Within DFT-LDA, GaB$_2$N$_2$P in I$\bar{4}$m2, tetragonal is found to have a transverse elastic wave velocity in the polycrystal of 6.212 km s⁻¹ and a Debye temperature Θ$_D$ from the average sound velocity of 968.7 K.